Within PET-OMat-S+D3(BJ) (machine-learned potential), monoclinic YSc4AlN6 (C2/m) is found to have a lowest optical phonon at the zone centre (negative if imaginary) of -135.7 cm⁻¹. Within PET-OMAD-S (machine-learned potential), tetragonal SrCuRhSb2 (P4/nmm) is found to have a lowest optical phonon at the zone centre (negative if imaginary) of -28.48 cm⁻¹. Ca2MgAg3 (P-3m1) was studied in PET-OMAD-S (machine-learned potential), where its lowest optical phonon at the zone centre (negative if imaginary) equals 23.57 cm⁻¹. tetragonal Rb2NaHgF6 (I4/m) was studied in DFT-PBEsol, where its lowest optical phonon at the zone centre (negative if imaginary) equals 32.04 cm⁻¹. Within PET-OMat-S (machine-learned potential), hexagonal BaNi3 (P6_3/mmc) is found to have a lowest optical phonon at the zone centre (negative if imaginary) of 33.32 cm⁻¹. ZrCu2Si2 (I4/mmm) was studied in SevenNet-0 (machine-learned potential), where its lowest optical phonon at the zone centre (negative if imaginary) equals 112.6 cm⁻¹. hexagonal Sc2AuAl3 (P6_3/mmc) was studied in PET-OMAD-S (machine-learned potential), where its lowest optical phonon at the zone centre (negative if imaginary) equals 63.27 cm⁻¹. Within DFT-PBEsol, orthorhombic Ta5Rh (Cmmm) is found to have a lowest optical phonon at the zone centre (negative if imaginary) of 99.45 cm⁻¹. ZnIn4P4S (R3m) was studied in DFT-PBEsol, where its lowest optical phonon at the zone centre (negative if imaginary) equals 36.64 cm⁻¹. monoclinic Sc5ZrSb6 (C2/m) was studied in DFT-PBEsol, where its lowest optical phonon at the zone centre (negative if imaginary) equals 61.83 cm⁻¹. Within PET-OMAD-S (machine-learned potential), orthorhombic CaAg2GeS4 (I222) is found to have a lowest optical phonon at the zone centre (negative if imaginary) of 57.64 cm⁻¹. Within MACE-MPA-0 (machine-learned potential), orthorhombic Mo3CrC4 (Imm2) is found to have a lowest optical phonon at the zone centre (negative if imaginary) of 155.2 cm⁻¹. In2GaP2Sb (Imm2) was studied in DFT-PBEsol, where its lowest optical phonon at the zone centre (negative if imaginary) equals 58.34 cm⁻¹. triclinic Au13Cu2 (P-1) was studied in EAM (force field), where its lowest optical phonon at the zone centre (negative if imaginary) equals 31.53 cm⁻¹. Within DFT-PBEsol, tetragonal V5GaGe2 (I4/mcm) is found to have a lowest optical phonon at the zone centre (negative if imaginary) of 50.25 cm⁻¹. rhombohedral V2CGe (R3m) was studied in DFT-PBEsol, where its lowest optical phonon at the zone centre (negative if imaginary) equals 146.8 cm⁻¹. monoclinic Fe4Pt2Pd3 (C2/m) was studied in DFT-PBEsol, where its lowest optical phonon at the zone centre (negative if imaginary) equals 81.29 cm⁻¹. Within MACE-MPA-0+D3(BJ) (machine-learned potential), monoclinic AgZnGaTe3 (Cm) is found to have a lowest optical phonon at the zone centre (negative if imaginary) of 30.53 cm⁻¹. rhombohedral Sr2CuGa (R3m) was studied in DFT-PBEsol, where its lowest optical phonon at the zone centre (negative if imaginary) equals 72.88 cm⁻¹. Within MACE-MPA-0+D3(BJ) (machine-learned potential), monoclinic Sb2STe2 (Pm) is found to have a lowest optical phonon at the zone centre (negative if imaginary) of 48.10 cm⁻¹. Fe2Rh3Cu (P-3m1) was studied in MACE-MPA-0 (machine-learned potential), where its lowest optical phonon at the zone centre (negative if imaginary) equals 72.18 cm⁻¹. tetragonal InAl4PSb4 (I-4) was studied in PET-OMAD-S (machine-learned potential), where its lowest optical phonon at the zone centre (negative if imaginary) equals 62.68 cm⁻¹. orthorhombic PtPd5Cu6 (Cmmm) was studied in DFT-PBEsol, where its lowest optical phonon at the zone centre (negative if imaginary) equals 37.09 cm⁻¹. monoclinic PtPd2Ag6 (C2/m) was studied in EAM (force field), where its lowest optical phonon at the zone centre (negative if imaginary) equals 62.55 cm⁻¹.